copper aluminum telluride (CuAlTe2), neutral copper-site vacancy in a sheet, 36-atom cell, chemical potentials of the pure elements; r2SCAN; defect formation energy 0.22 eV
triclinic copper(II) tungstate, tellurium-on-copper substitution, 1 out of 4; r2SCAN (remark: not the ground state); net spin moment of the cell 1 μB; largest spin moment on one atom 0.383 μB
shandite-type Pd3Tl2S2; r²SCAN+rVV10+SOC; density of states within about 0.4 eV of the Fermi level 0.485 states/eV per atom
CaNi2Zn3 (P6/mmm), Sn substituting for Zn (site 1 of 2), 5.56% Sn; r2SCAN; density of states within about 0.4 eV of the Fermi level 0.452 states/eV per atom
HfTiSi(10-10) slab (P-62m, no. 189), 12.0 Å thin film; rev-vdW-DF2 (remark: doubtful: it includes the strain energy of another functional's geometry); surface energy 2.65 J/m2
Y2Pt4InGa3 (P-4m2, no. 115); HSE06; density of states within about 0.4 eV of the Fermi level 0.396 states/eV per atom
TaMoRh8 (Cmmm, no. 65); r2SCAN; transverse speed of sound in a polycrystal 3.267 km/s; elastic Debye temperature 446.9 K
indium(II) sulfide (InS) (Pnnm, no. 58), tellurium-on-sulfur substitution, 1 out of 16; PET-OMAD-S (machine-learned potential); substitution energy 0.83 eV